Calculated properties

Crystal; Case; Theory; Remark; Result
gas-phase reaction Hf(CH3O)(MeCp)2(CH3) + Si(O)(OSiH3)2 → Hf(OSi(OSiH3)2(cyclo[C(CH3)CHCHCHCH]))(CH3O)(MeCp)(CH3); "second reactant: a molecular model of a silanone, which is an Si=O; surface modeled: silica"; ωB97X-D3(BJ); -; "Hf-C distance (broken bond, in the product) 3.56 Å; Hf-C Mayer bond order (broken bond, in the product) 0.09; Hf-O distance (new bond in the product) 1.98 Å; Hf-O Mayer bond order (new bond in the product) 0.87; Si-C distance (new bond in the product) 1.89 Å; Si-C Mayer bond order (new bond in the product) 0.92"
gas-phase reaction Hf(MeCp)2(CH3)2 + cyclo[OSiH2OSiH2OSiH2] → Hf(OSiH2OSiH2OSiH2(cyclo[C(CH3)CHCHCHCH]))(MeCp)(CH3)2; "second reactant: a molecular model of a siloxane ring of three Si; surface modeled: silica"; ωB97X-D3(BJ); -; "Hf-C distance (broken bond, in the product) 4.52 Å; Hf-C Mayer bond order (broken bond, in the product) 0.00; Hf-O distance (new bond in the product) 1.96 Å; Hf-O Mayer bond order (new bond in the product) 0.92; Si-C distance (new bond in the product) 1.90 Å; Si-C Mayer bond order (new bond in the product) 0.86"
gas-phase ligand-exchange reaction HfCl4 + In(CH3)3 → Hf(CH3)Cl3 + In(CH3)2Cl; -; ωB97X-D3(BJ); -; "Hf-C distance (new bond in the first product) 2.17 Å; Hf-C Mayer bond order (new bond in the first product) 1.10; Hirshfeld charge on the Hf in the first product 0.68 e; In-Cl distance (new bond in the second product) 2.36 Å; In-Cl Mayer bond order (new bond in the second product) 0.92; Hirshfeld charge on the In in the second product 0.62 e"
transition state of the gas-phase reaction HfCp2Cl2 + cyclo[CH2SiH2CH2SiH2] → Hf(CH2SiH2CH2SiH2(cyclo[CHCHCHCHCH]))CpCl2; "singlet path; second reactant: a molecular model of a carbosilane ring of two Si; surface modeled: a low-k organosilicate"; ωB97X-D3(BJ); another of the model's groups binds in the highest saddle, which may lie too low; "Hf-C distance (breaking bond) 2.56 Å; Hf-C Mayer bond order (breaking bond) 0.71; Si-C distance (breaking bond) 2.05 Å; Si-C Mayer bond order (breaking bond) 0.70; Hf-C distance (forming bond) 2.44 Å; Hf-C Mayer bond order (forming bond) 0.54"